Simulation summary

ion-pair production in the gas phase (e + TaCl4Br → TaCl4⁺ + Br⁻ + e)
functional: CCSD(T)//ωB97X-D3(BJ)
remark: not checked against measurements
thermochemical threshold energy at 0 K: 6.79 eV

second transition state in the aqueous cleavage of the Si-O bond of Si(CH3)2(OH)-OSi(OH)3 (a cluster model of a low-k organosilicate) by two HF, 3 further explicit waters, etchant at 1 mol/L, its parts already together, associative path; at this point: Si-O breaks and 2 H transfers
functional: B3LYP-D4/C-PCM
Si-O distance (bond to the leaving group): 1.968 Å
magnitude of the imaginary frequency: 570 cm-1

pristine (001) facet of C54-type TiSi2, Ti atom (bonded to 4 N, and to 2 Si of the surface) of intact adsorbed Ti(NMe2)4, areal coverage of 0.64 per square nanometer
functional: r2SCAN on r2SCAN+rVV10 geometries
remark: the thin slab distorts; the surface is metastable, as it has a lower form; partly dissociated, with a bond stretched by over 18%
Bader charge of Ti (ground state): 1.85 e
Bader charge of Ti (with the core hole, counting its charge): 1.48 e
adsorbate's gain of Bader electrons with the core hole (which overstates the charge transfer): 1.14

ruthenium monosilicide (No. 221), manganese diffusing by the vacancy mechanism, substituting for Ru, as a complex with a vacant Ru site
functional: optB86b-vdW on r2SCAN geometries
remark: not checked against measurements; an upper bound; sensitive to the numerical settings; activation energies built on it missed their lab check
migration barrier (in all three dimensions): 4.10 eV
top of the highest hop in which the guest moves (above the lowest guest-vacancy pair): 4.10 eV

tungsten carbide (No. 187), P bound to the W vacancy, P adjacent to 3 C and 1 W, including the cost of creating the vacancy, PH3 as P source with H2 as by-product, elemental reservoir for the removed W
functional: r2SCAN+rVV10 on rescaled r2SCAN geometries
remark: not checked against measurements
solution energy (without zero-point energy): 5.57 eV
solution energy (with zero-point energy from r2SCAN): 5.38 eV

a-In–Ga–Zn–O with cation ratio In:Ga:Zn = 4:2:3, O atom (bonded to 2 In and 1 Ga; 3.23 Å from the defect) at an O vacancy holding one H (charge -1; as H on metal; the missing O was bonded to 3 In and 1 Zn; nearest metals In at 2.0 Å, In at 2.0 Å, Zn at 2.3 Å, In at 2.7 Å and Zn at 3.2 Å)
functional: LAK on r2SCAN geometries
remark: such values missed their lab check; a learned potential made the glass; it may ionize in a larger cell; metals trap two of the electrons, and in HSE06 such forms are almost never as stable as charge +1
quadrupole coupling C_Q of ¹⁷O: 3.96 MHz

isolated slab with 8 metal-atom layers built from bulk ferroelectric Pca21 Hf0.5Zr0.5O2 in the (011) orientation, c-polar, plane-by-plane Hf–Zr alternation, 1×(3O→2N) at each face per 37 Å² surface cell
functional: r2SCAN+rVV10
remark: not checked against measurements; the bare film is only metastable
change in ionisation energy from the bare film (from the bulk band edge, mean of both faces): 0.45 eV

clean cobalt (0001) surface, reaction WCl5 → WCl4* + Cl* (dissociative adsorption), 0.84 nm² surface cell
functional: r2SCAN+rVV10
remark: this method missed its lab check on barriers
transition-state energy (relative to the separated reactants): -4.03 eV

thermal atomic layer deposition of W on W(110) using WCl5, NH3 and H2, pulsed in that order, doses: 10 Pa for 2 s then 100 Pa for 10 s then 100 Pa for 10 s, with 5 s purges
functional: a mean-field microkinetic model on RPBE//rev-vdW-DF2 (worse than guessing on published processes)
remark: this model missed its lab check; depends on steps whose barriers are unknown; saturation is unsure, as dense layers rebuild the surface; no growth of W; that may be false, as this functional puts deposition too far uphill
net W growth per cycle (100 °C): 0.00 atoms/nm²
net W growth per cycle (200 °C): 0.00 atoms/nm²
net W growth per cycle (300 °C): 0.037 atoms/nm²
net W growth per cycle (400 °C): 0.011 atoms/nm²

cleavage of the Si–N bond of the silicon nitride cluster model Si(OH)3-NHSi(NH2)3 by H3PO4 in aqueous solution, extra explicit waters: 3, etchant: 1 M, mechanism: associative
functional: r2SCAN-D4/SMD//B3LYP-D4
remark: this method missed its lab check
Gibbs energy of the reactant complex relative to the separated reactants (25 °C): -30.3 kJ/mol
Gibbs energy of the first transition state relative to the separated reactants (Si-O forms, 25 °C): 28.7 kJ/mol
Gibbs energy of the intermediate relative to the separated reactants (adduct, 25 °C): -13.8 kJ/mol
Gibbs energy of the product complex relative to the separated reactants (25 °C): -64.9 kJ/mol

non-crystalline Ga-Zn oxide of metal composition Ga:Zn = 1:5, O atom (bonded to 1 Ga and 3 Zn; 3.43 Å from the defect) at interstitial H (charge -1; as a hydroxyl; nearest metals Zn at 2.2 Å, Zn at 2.4 Å, Zn at 2.4 Å, Zn at 2.4 Å and Zn at 2.8 Å)
functional: LAK on r2SCAN geometries
remark: such values missed their lab check; a learned potential made the glass; it may ionize in a larger cell; metals trap two of the electrons, and in HSE06 such forms are almost never as stable as charge +1; includes a lasting rearrangement of the glass
quadrupole coupling C_Q of ¹⁷O: -2.60 MHz

the aqueous cleavage of the Si-O bond of SiF3-OSiH3 (a cluster model of SiO2) by acid hydrolysis with H3O⁺, 6 further explicit waters, etchant at 1 mol/L, associative path
functional: PBE0-D3(BJ)/SMD//B3LYP-D4
remark: this method missed its lab check; no saddle was found, so a constrained structure stands in for it; probably too high, as the hydronium must stay beside the bond
Gibbs energy of the fourth transition state relative to the separated reactants (Si-O breaks, 25 °C): 40.9 kJ/mol

the reaction Ru(Me-amd)2(CO)2(g) + 1/2 O2(g) → Ru(s) + 2 CH3NC(CH3)NCH2(g) + 2 CO(g) + H2O(g), Me-amd: N,N'-dimethylacetamidinate
functional: RPBE//rev-vdW-DF2
remark: this method missed its lab check, putting depositions too far uphill
electronic reaction energy: 1.40 eV
reaction free energy with each gas at 1 bar (200 °C): -1.43 eV
reaction free energy with each gas at 1 bar (300 °C): -1.96 eV
reaction free energy with each gas at 1 bar (400 °C): -2.49 eV

non-crystalline In-Ga oxide of metal composition In:Ga = 1:5, O atom (bonded to 1 In and 2 Ga; 3.00 Å from the defect) at interstitial H (charge -1; as a hydroxyl; nearest metals Ga at 2.4 Å, In at 2.6 Å, Ga at 2.6 Å, Ga at 2.9 Å and In at 3.2 Å)
functional: r2SCAN
remark: such values missed their lab check; a learned potential made the glass; metals trap two of the electrons, and in HSE06 such forms are almost never as stable as charge +1; includes a lasting rearrangement of the glass
quadrupole coupling C_Q of ¹⁷O: 5.50 MHz
field-gradient asymmetry η: 0.62

H3PO4-aided B-N bond scission by H2O in B(OH)2-NHBH2 (cluster representing boron nitride), aqueous phase, extra explicit waters: 3, etchant: 1 M, mechanism: associative
functional: LC-ωPBE-D3(BJ)/SMD//B3LYP-D4
remark: this method missed its lab check
Gibbs energy of the first intermediate relative to the separated reactants (adduct, 25 °C): 55.1 kJ/mol

antipolar orthorhombic (Pbca) ZrO2 with Pr on 6.25% of the cation sites and compensating vacancies on 1.56% of the O sites, stress-free, one quasi-random Zr30Pr2O63 cell
functional: r2SCAN+rVV10
remark: not checked against measurements
shortest edge of the pseudocubic cell: 5.058 Å
middle edge of the pseudocubic cell: 5.123 Å
longest edge of the pseudocubic cell: 5.285 Å

bare monoclinic ZrO2(-111), ordered monolayer of the sulfonic acid C4H10O3S (R-SO3H → RSO3* + H*, R = butyl, H* on a surface anion), 2.25 molecules per nm², 1 per cell
functional: r2SCAN+rVV10 on rev-vdW-DF2 geometries
remark: this kind of calculation missed its lab check; such changes were mostly too negative
change in work function on coating (the step in the vacuum level, with no band bending): -1.25 eV

a-In–Ga–Zn–O with cation ratio In:Ga:Zn = 1:1:2, In atom (bonded to 6 O; 2.70 Å from the defect) at interstitial H (charge +1; as a hydroxyl; nearest metals Zn at 2.5 Å, Zn at 2.5 Å, In at 2.7 Å, In at 2.7 Å and In at 2.7 Å)
functional: LAK on r2SCAN geometries
remark: such values missed their lab check, which had only other elements; a learned potential made the glass; includes a lasting rearrangement of the glass; the sign means little, as η is near 1
quadrupole coupling C_Q of ¹¹⁵In: -144 MHz

Ti2AlC (P63/mmc), Ge migration by the vacancy mechanism, on Al's site, paired with a vacancy of Al
functional: optB86b-vdW on r2SCAN geometries
remark: the same calculation in r2SCAN missed its lab check; diffusion in real samples may be far faster
activation energy of diffusion with equilibrium vacancies (against bulk Al): 3.72 eV

sublimation 1/2 Zn2(C17H32N3)2(Et)2(s) → ZnC19H37N3(g) (C17H32N3 has SMILES CCN(CC)C(=NC1CCCCC1)[N-]C1CCCCC1), molecular crystal, space group P-1
functional: r2SCAN-D4//rev-vdW-DF2
remark: the same calculation in rev-vdW-DF2 missed its lab check on differences between like compounds
static sublimation energy (no vibrations): 155.3 kJ/mol
sublimation enthalpy at 298 K: 152.0 kJ/mol

Pr-doped monoclinic ZrO2 (P21/c) with Pr on 12.5% of cation sites and charge-compensating vacancies on 3.12% of O sites, fully relaxed, single Zr28Pr4O62 SQS
functional: r2SCAN+rVV10
remark: not checked against measurements; the polar phase is strongly distorted
energy relative to the polar Pca21 phase: 4.9 meV per formula unit

a single Sn adatom on Mo(211)
functional: transition-state theory on PBEsol with r2SCAN+rVV10's prefactor
remark: the same calculation in r2SCAN+rVV10 missed its lab check on barriers
rate per path of hopping in the second easiest direction (25 °C): 7.7e-17 s⁻¹
rate per path of hopping in the second easiest direction (100 °C): 4.2e-11 s⁻¹
rate per path of hopping in the second easiest direction (250 °C): 0.00015 s⁻¹
rate per path of hopping in the second easiest direction (400 °C): 0.62 s⁻¹

β-Ga2O3(010) (clean surface), etch step CH2F2(g) → CH2F (on 1 O) + F (on 2 Ga), with the surface's O-Ga formed (CH2F2 breaking its C-F bond), 1.37 nm² surface cell
functional: HSE06-D3(BJ)//r2SCAN+rVV10
remark: not checked against measurements; the surface is metastable, as it has a lower form
activation barrier (from the adsorbed state): 1.32 eV
transition-state energy (relative to the separated reactants): 0.66 eV
reverse barrier: 2.95 eV

interstitial H near the interface of GeO2 on Ge(001), 2.5 Å into the Ge from interface 2, bonded to 1 O at charge +1, bonded to 1 Ge at charge -1, Fermi level at the VBM of Ge, against H2 molecules
functional: HISS
remark: one site in one model; includes a wider rearrangement of the stack; not checked against measurements
formation energy (charge 0): 1.67 eV
formation energy (charge -1): 2.05 eV